Calculated properties

* monoclinic CaO$_3$Sn (space group P2$_1$/c, no. 14): r2SCAN shifted to the HSE06 gap zero-frequency electronic refractive index 1.89, electronic contribution to the dielectric constant 3.57, n at 589 nm 1.92, birefringence Δn at long wavelengths 0.044, refractive-index anisotropy at 589 nm 0.045, Abbe no. 38
* tetragonal CdCl$_2$Cs$_2$F$_2$ (space group I4/mmm, no. 139): r2SCAN+rVV10 shifted to the HSE06 gap zero-frequency electronic refractive index 1.65, electronic contribution to the dielectric constant 2.74, n at 589 nm 1.67, birefringence Δn at long wavelengths 0.049, refractive-index anisotropy at 589 nm 0.054, Abbe no. 51
* orthorhombic CuPbScSe$_3$ (space group Cmcm, no. 63): r2SCAN shifted to the HSE06 gap zero-frequency electronic refractive index 3.25, electronic contribution to the dielectric constant 10.5, n at 589 nm 3.89, birefringence Δn at long wavelengths 0.120, refractive-index anisotropy at 589 nm 0.239, direct absorption onset at α = 1 μm⁻¹ 1.97 eV
* monoclinic Br$_2$Cl$_2$KNbO (space group C2, no. 5): r2SCAN+rVV10 shifted to the HSE06 gap zero-frequency electronic refractive index 2.02, electronic contribution to the dielectric constant 4.09, n at 589 nm 2.15, birefringence Δn at long wavelengths 0.230, refractive-index anisotropy at 589 nm 0.346, Abbe no. 9.1